Simulation summary

Calculations on HfCo2Si (P4/mmm) (under uniaxial strain of +1% in the [110] direction) with DFT (PBEsol) yield a DOS within ~0.2 eV of EF of 0.731 states/eV per atom, a strain energy per atom of 0.759 meV per atom and a σ (uniaxial, tension positive) of 1.933 GPa.